Calculated properties

Formula & Symmetry & System & Theory & Volume [Å³ per atom] \\
\hline
Cu2ZnSiSe2Te2 & Fmm2 & [001] axis strained uniaxially by +2% & DFT-LDA & 23 \\